Calculated properties

With PBE+D3, we obtain for rock-salt BaS (ε_biax = +1% in the (001) plane, all other strains zero) a theoretical bandgap of 2.34 eV. Experimentally, unstrained BaS (Fm-3m) has a band gap of 4.0 eV.